DFT results

We ran DFT-HSE06 on a F atom occupying a N lattice site complexed with a F atom occupying a N lattice site (FN–FN) in wurtzite gallium nitride (charge +1, spin 1/2, about C1 symmetry, nucleus: Ga with 3 N at 1.93 to 1.96 Å, 3.09 Å from the atom with the most spin) (remark: this charge is never the stable one; the isotropic part lacks core polarization) and found that its ⁶⁹Ga principal hyperfine coupling constant (smallest in magnitude) is 505 MHz, its ⁶⁹Ga A-tensor eigenvalue of intermediate magnitude is 506 MHz and its principal value of A(⁶⁹Ga) with the greatest magnitude is 593 MHz. We ran DFT-HSE06 on a Li atom occupying a Ga lattice site complexed with a Sn atom occupying a Ga lattice site (LiGa–SnGa) in beta-gallium(III) oxide in C2/m (charge 0, spin 1/2, on the Ga site with 6 O at a mean 2.00 Å and the Ga site with 6 O at a mean 2.00 Å, about C1 symmetry, nucleus: Ga with 6 O at 1.93 to 2.05 Å, 2.05 Å from the atom with the most spin) (remark: the isotropic part lacks core polarization) and found that its ⁶⁹Ga principal hyperfine coupling constant (smallest in magnitude) is -44.1 MHz, its ⁶⁹Ga A-tensor eigenvalue of intermediate magnitude is -44.5 MHz and its principal value of A(⁶⁹Ga) with the greatest magnitude is -45.6 MHz. When a Te atom occupying an As lattice site complexed with a missing Ga atom (TeAs–VGa) in zinc blende gallium arsenide in F-43m (charge -1, spin 1/2, about Cs symmetry, nucleus: Ga with 4 As at 2.45 to 2.47 Å, 2.45 Å from the atom with the most spin) is calculated with DFT-HSE06 (remark: sensitive to the k-mesh; the isotropic part lacks core polarization), the ⁶⁹Ga principal hyperfine coupling constant (smallest in magnitude) is -41.9 MHz, the ⁶⁹Ga A-tensor eigenvalue of intermediate magnitude is -49.2 MHz and the principal value of A(⁶⁹Ga) with the greatest magnitude is -52.6 MHz.